DFT results

PdAg4Au3 (C2/m) by DFT (r2SCAN) (remark: metallic, and in good metals electrons carry most of the heat) -> bulk over shear modulus 4.34, longitudinal sound speed 3.52 km/s, transverse sound speed 1.48 km/s, mean sound speed 1.67 km/s, Debye temperature 193 K, minimum lattice thermal conductivity 0.54 W/(m K)
lithium cerium gallium sulfide (LiCe2GaS5) (No. 36) by DFT (r2SCAN) -> electron effective mass 0.96 m_e
intermetallic La2Mg3Cu2Al (No. 8) by DFT (r2SCAN) -> absorption of a small sphere in water (400 to 700 nm) 17 μm²/μm³, absorption of a small sphere in water (700 to 1350 nm) 4.2 μm²/μm³
C14H10CdN6Zn (No. 66) by r2SCAN+rVV10 -> mean Bader basin volume (Cd) 14.7 Å³, mean Bader basin volume (Zn) 12.2 Å³, mean Bader basin volume (C) 12.2 Å³, mean Bader basin volume (N) 19.6 Å³, mean Bader basin volume (H) 7.1 Å³
KICl2 (potassium dichloroiodate(I)) (No. 14) by DFT (r2SCAN) -> r2SCAN gap without the coupling 2.63 eV
lithium chromium fluoride (Li6CrF12) (No. 148) by DFT (r2SCAN) -> mean Bader charge (Li) 0.92 e, mean Bader charge (Cr) 2.53 e, mean Bader charge (F) -0.67 e
Pt4Au (Immm) by DFT (r2SCAN) -> states at Fermi level with spin-orbit coupling 1.20 per eV per atom
YMnB (P4/nmm) by r2SCAN+rVV10 -> permittivity at 633 nm (ε1) 1.1, permittivity at 633 nm (ε2) 13
Mg2Ni6BC (No. 225) by DFT (r2SCAN) -> field gradient Vzz (C) 0.00 ×10²¹ V/m²
Y4Ru3Pt (P4/mmm) by DFT (r2SCAN) -> field gradient Vzz (Y) 0.38 ×10²¹ V/m², field gradient's asymmetry (Y) 0.26
cesium lithium gallium sulfide (Cs2Li3GaS4) (No. 72) by r2SCAN shifted to the HSE06 gap -> onset of direct absorption at 1 per μm 4.65 eV, calculated onset above band gap 0.31 eV, onset of direct absorption at 10 per μm 4.90 eV, direct absorption at 589 nm 0.00 per μm, efficiency of an ideal solar cell 0.5 μm thick by direct absorption 0.0 %
intermetallic Nb2Co3Ni3 (No. 47) by DFT (r2SCAN) -> bulk modulus 227 GPa
niobium nickel silicide (NbNi15Si4) (No. 123) by DFT (r2SCAN) -> states at the Fermi level per eV per atom of its element (Nb 4d) 0.11, states at the Fermi level per eV per atom of its element (Ni 3d) 0.22, states at the Fermi level per eV per atom of its element (Si 3p) 0.14
Pd3PtCu6 (P21/m) by DFT (r2SCAN) -> resistivity times mean free path along worst axis 15.9 ×10⁻¹⁶ Ω m²
Y6C3Te2 (No. 12) by DFT (r2SCAN) -> electrons per atom (filled shells, Y 4d) 1.9, electrons per atom (filled shells, C 2p) 3.4, band centre from the Fermi level (filled shells, C 2p) -2.03 eV, electrons per atom (filled shells, Te 5s) 1.6, band centre from the Fermi level (filled shells, Te 5s) -12.11 eV, electrons per atom (filled shells, Te 5p) 4.6
intermetallic BaCa4Ag (No. 11) by DFT (r2SCAN) -> density 2.59 g/cm³
Cd2As2PI (No. 15) by r2SCAN+rVV10 -> field gradient Vzz (Cd) -15.4 ×10²¹ V/m², field gradient's asymmetry (Cd) 0.62, field gradient Vzz (As) -20.0 ×10²¹ V/m², field gradient's asymmetry (As) 0.59, quadrupole coupling size (As) 150 MHz, highest NQR line (As) 79.4 MHz
ordered In0.5Ga0.5 (No. 12) by DFT (r2SCAN) -> unscreened plasma energy of free electrons 8.98 eV, least unscreened plasma energy over polarisations 8.49 eV, lowest plasmon 12.18 eV, plasmonic quality −ε1/ε2 at 633 nm 0.99, sunlight absorbed by an opaque piece 16 %, daylight through a 10 nm film 11 %
Hf3Au (Pm-3n) by DFT (r2SCAN) -> field gradient Vzz (Hf) 22.5 ×10²¹ V/m², field gradient's asymmetry (Hf) 0.00, quadrupole coupling size (Hf) 1832 MHz, highest NQR line (Hf) 393 MHz, field gradient Vzz (Au) 0.00 ×10²¹ V/m²
Ga (gallium) (No. 2) by DFT (r2SCAN) -> plasma frequency 10.70 eV, rms Fermi velocity 15.4 ×10⁵ m/s, resistivity times mean free path 6.94 ×10⁻¹⁶ Ω m², lowest plasma frequency 10.02 eV, highest plasma frequency 11.89 eV, resistivity times mean free path along best axis 5.88 ×10⁻¹⁶ Ω m²
La5O4(TeO3)2Cl3 (No. 12) by r2SCAN shifted to the HSE06 gap -> refractive index at long wavelengths 1.93, electronic permittivity 3.73, refractive index at 589 nm 1.97, birefringence at long wavelengths 0.086, birefringence at 589 nm 0.094, Abbe number 35
barium palladium silicide (Ba3Pd4Si4) (No. 71) by DFT (r2SCAN) -> electrons per atom (filled shells, Ba 5p) 6.0, band centre from the Fermi level (filled shells, Ba 5p) -13.37 eV, electrons per atom (filled shells, Pd 4d) 9.4, band centre from the Fermi level (filled shells, Pd 4d) -3.38 eV, electrons per atom (filled shells, Si 3p) 3.2, band centre from the Fermi level (filled shells, Si 3p) -2.65 eV
niobium technetium selenide (NbTcSe4) (No. 8) by hybrid DFT (HSE06) -> calculated band gap 0.00 eV
C8H12ClNO6 (No. 2) by r2SCAN+rVV10 shifted to the HSE06 gap -> refractive index at long wavelengths 1.71, electronic permittivity 2.91, refractive index at 589 nm 1.74, birefringence at long wavelengths 0.243, birefringence at 589 nm 0.273, Abbe number 31